Calculated properties

formula & space group & case & functional & remark & result \\
\hline
gas-phase reaction IrCp(CO)(NH3) → IrCp(NH3) + CO & - & - & a collision-limit estimate on ωB97M-V//PBE0-D3(BJ) & not checked against measurements & upper limit of log10 k∞ (k∞ in s⁻¹) at 200 °C -9.4; upper limit of log10 k∞ (k∞ in s⁻¹) at 300 °C -4.5; upper limit of log10 k∞ (k∞ in s⁻¹) at 400 °C -1.0 \\
regular Zn–O bond near the interface between amorphous InGaZn4O7 and amorphous Al2O3 on top of it & - & 0.1 Å into the amorphous InGaZn4O7 from interface 2, total charge 0, reaction: Zn-O + H2O → Zn-OH + H-O & r2SCAN + harmonic transition-state theory & one path at one site in one model; the bonds that change differ from those named; an end point may not be fully relaxed; more than one step, with one saddle converged; the path dips below its end; only H's modes are counted, with one too many at the saddle; no tunnelling; not checked against measurements & reverse-rate isotope ratio, H over D, at T = 125 °C 1.1; reverse-rate isotope ratio, H over D, at T = 400 °C 1.1 \\
gaseous In(NH2)3 & - & name: triamidoindium & ωB97M-V//ωB97X-D3(BJ) & - & In 5p component of the MO hosting the attached electron after geometry relaxation of the anion 29 %; In 5s component of the MO hosting the attached electron after geometry relaxation of the anion 28 %; N 2p component of the MO hosting the attached electron after geometry relaxation of the anion 27 %; proportion of the added electron's orbital lying outside the occupied shells of the free atoms at the optimized anion geometry 12 %; RMS orbital radius of the additional electron in the relaxed negative ion 2.4 Å \\
non-crystalline In-Ga oxide of metal composition In:Ga = 2:1 & - & O atom (neighbours Ga at 1.84 Å (which has 3 O), Ga at 1.85 Å (4 O), In at 2.23 Å (5 O); 2.95 Å from the defect) at an O vacancy (charge +1; the missing O was bonded to 1 In and 2 Ga; nearest metals Ga at 1.8 Å, Ga at 2.1 Å, In at 2.3 Å, In at 3.1 Å and In at 3.5 Å) & r2SCAN meta-GGA & not checked against measurements; a learned potential made the glass; it may ionize in a larger cell; this form is never the stable one in HSE06 & isotropic hyperfine interaction constant of the ¹⁷O nucleus -47.9 MHz; oxygen-17 principal hyperfine parameter A of smallest magnitude -38.8 MHz; principal value of A(¹⁷O) with the second-largest magnitude -38.9 MHz; principal ¹⁷O hyperfine coupling constant of largest magnitude -65.9 MHz \\
sliding parallel H-MoTe2 bilayer (initial stacking AbA BcB, final stacking AbA CaC) & - & vertical pressure P_z = 0.5 GPa, site labels in bottom-up order, uppercase anions & optB86b-vdW & not checked against measurements; sensitive to the choice of valence shells & E_barrier for interlayer sliding 27.08 meV per unit cell; lateral sliding barrier divided by the in-plane cell area 2.526 meV/Å^2; theoretical shear strength for interlayer slip 630 MPa \\
4H-SiC & - & Rh_Si, 4H, hex. Si site, net charge +1, 1E+20 defects/cc, 300 K, relaxation-time approx., excl. free-carrier scattering & PBEsol (partly with r2SCAN force constants) + T-matrix and Boltzmann transport & the same calculation in r2SCAN missed its lab check on dopants that give free carriers; the defect's scattering is probably a little low; from a small supercell, whose images affect the defect strongly & frequency up to which the spectral thermal conductivity integrates to 50% of κ_lat 2.6 THz; MFP at the 50% point of the phonon thermal conductivity accumulation function 880 nm \\
fluorine–technetium neutral-atom pair in isolation & - & collision: head-on, energy: CM frame, electronic state: lowest found & scalar-relativistic LDA & not checked against measurements & classical turning point at 1 eV 1.373 Å; classical turning point at 3 eV 1.329 Å; classical turning point at 10 eV 1.217 Å; classical turning point at 30 eV 1.056 Å; classical turning point at 100 eV 0.843 Å; classical turning point at 300 eV 0.655 Å \\
t-ZrO2:Sb (P42/nmc) with 12.5% Sb on the cation sublattice and 3.12% charge-compensating V_O on the O sublattice & - & stress-free, Zr28Sb4O62 SQS supercell, one configuration & DFT-LDA & not checked against measurements; the tetragonal cell is distorted, and is tetragonal only on average & smallest of the three pseudocubic lattice parameters 5.051 Å; intermediate pseudocubic lattice parameter 5.079 Å; largest of the three pseudocubic cell lengths 5.164 Å \\
adsorbate-free Y2O3(111) in the bixbyite structure & - & - & PBEsol ΔSCF on r2SCAN+rVV10 geometries & its lab check passed, but had no case like this & O 1s core ionization energy at an interior site around 4 Å deep (from the vacuum level, calibrated to one experimental peak) 534.05 eV \\
Nb & Im-3m, #229 & substrate-free layer, 1.17 nm thick, parallel to the (110) plane, 5-layer slab at 300 K, current in the [001] direction & RPBE on rescaled r2SCAN geometries & not checked against measurements & conductance per unit width in the ballistic limit 24.7 G₀/nm; Sharvin conductance per unit area 1.62 ×10¹⁵ S/m²; Sharvin conductance per unit area relative to the bulk value 0.855; ratio of electrical conductivity to that of the bulk for a common constant relaxation time 0.797 \\
the reaction Al(acac)Cl2* → AlCl2* + acac* on Al/Co-terminated CoAl(110) & - & acac: acetylacetonate & r2SCAN+rVV10//rev-vdW-DF2 & this method puts whole depositions too far uphill; the slab's lower magnetic state isn't used & ΔE_r (each adsorbed species calculated separately) 0.66 eV \\
gas-phase silyl group transfer between SiHCl3 and SiH2Cl2 producing SiHCl2SiHCl2 and HCl & - & - & PW6B95-D3(BJ)//ωB97X-D3(BJ) & not checked against measurements & enthalpy change of the reaction at 298 K 96.8 kJ/mol \\